First-principles data

* TS3 of aqueous Ga-O bond cleavage in Ga(OH)F(H2O)-OGa(OH)2(H2O) (a Ga2O3 cluster model) by HF with H3O⁺, 3 further explicit waters, etchant at 1 mol/L, its parts already together, a path on which the metal first binds the new group; at this point: Ga-O breaks: B3LYP-D4/C-PCM gallium–oxygen separation along the bond to the leaving group 3.343 Å, absolute value of the imaginary frequency 110 cm^-1